| Formula | Space group | Case | Theory | Remark | Result |
|---|---|---|---|---|---|
| reaction TaHCp2* → TaH(Cp)* + (Cp)* on N-terminated ε-TaN(10-11) | - | - | RPBE//rev-vdW-DF2 | an adsorbate's ring lies on the surface, and has nearly left its metal | activation barrier relative to the adsorbed reactant 0.41 eV |
| AlN(10-10) passivated by one OH on each outermost Al and one H on each outermost N, after replacing 6.5 OH per nm² by Br | - | reaction OH(surface) + HBr(g) → Br(surface) + H2O(g), 0.93 nm² cell | RPBE//r²SCAN+rVV10 | not checked against measurements; the starting surface has a lower form | mean reaction energy between zero coverage and this coverage 0.28 eV; mean differential reaction energy over the coverage step from 4.3 per nm² to this coverage 0.61 eV |
| Zr diffusion along the (10-12)[1-210] symmetric tilt grain boundary in hcp Ru | - | - | PBEsol | the same calculation in r2SCAN missed its lab check | relative stability of substitutional Zr (energy above the lowest-energy Zr state there) 0.00 eV; excess energy of the Zr_Ru–V_Ru defect complex over the most favorable Zr state there 1.36 eV |
| Cl diffusion along the coincidence interface of Mo(110) with Si-terminated 3C-SiC(111) | - | matched at 6:5 surface cells, rotated by 19.5°, SiC strained by 2.3% and 0.2% | RPBE | the same calculation in r2SCAN missed its lab check; an idealized interface | relative stability of substitutional Cl (energy above the lowest-energy Cl state there) 0.00 eV; excess energy of the Cl_Mo–V_Mo defect complex over the most favorable Cl state there 0.44 eV; ΔE$_{int}$ for Cl (interstitial or interstitialcy, relative to the most stable Cl state there) 0.89 eV |
| AlI$_{3}$ on Al/Co-terminated CoAl(110) in the presence of preadsorbed chlorine (6.6 × 10¹⁴ atoms/cm²) | - | 0.91 nm² cell | rev-vdW-DF2 | the layer rearranges into a higher form than its reference, and a lower one may exist | shortest adsorbate-to-substrate Al–Co bond distance 2.52 Å; shortest bond between an Al atom of the adsorbate and an Al atom of the surface 2.82 Å; shortest adsorbate-to-substrate I–Co bond distance 2.59 Å; shortest adsorbate-to-substrate I–Al bond distance 2.79 Å; maximum Al-I bond length within the adsorbate 2.99 Å |
| tetragonal SrTiO$_{3}$ | I4/mcm | Ag$_\text{Ti}$, charge -2, spin 1/2, about Ci symmetry, nucleus: Ti with 6 O at 1.80 to 2.02 Å, 3.89 Å from the atom with the most spin, mean of 2 alike | DD-PBE0 on HSE06 geometries | hardly checked against measurements for such a metal; some of the distortion may be the host's own | A$_{iso}$(⁴⁷Ti) -3.91 MHz; ⁴⁷Ti anisotropic hyperfine coupling b (A∥ = a + 2b) -0.92 MHz |
| bare anatase TiO2(101) | - | ordered monolayer of the carboxylic acid C12H25NO2 (R-COOH → RCOO* + H*, R = 11-aminoundecyl, H* on a surface anion), 2.58 molecules per nm², 1 per cell | rev-vdW-DF2 | not checked against measurements | average reaction energy per adsorbate (uncoated surface and gas as reference, negative = favourable) -2.14 eV; energy change per unit area on reaction of the gas with the uncoated surface (negative if energy is released) -5.5 eV/nm² |
| Ge vacancy near the SiO$_{2}$/Si$_{0.5}$Ge$_{0.5}$(001) interface (Si$_{0.5}$Ge$_{0.5}$ strained to Si) | - | 4.9 Å into the Si0.5Ge0.5 from interface 1, at a site bonded to 2 Ge + 2 Si | r²SCAN | one site in one model; the defect moves or rebonds away from this site; its rebonding leaves an atom further out short of a bond; not converged with the cell's size; the same calculation in HSE06 missed its lab check | defect transition level (-1/-2) above E$_{V}$ of Si$_{0.5}$Ge$_{0.5}$ 0.07 eV |